{"compound": "uncovered GaSb(110) substrate", "system": "recoil ejection of Ga from the surface, T = 0 K, cell area A = 1.58 nm², outward recoil ⊥ surface, Ga bound to 3 substrate Sb atoms, height −0.77 Å relative to the topmost atom", "method": "r²SCAN molecular dynamics", "remark": "not checked against measurements", "threshold recoil energy [eV]": 5.23, "ratio of the threshold recoil energy to the frozen-atom removal energy": 1.08}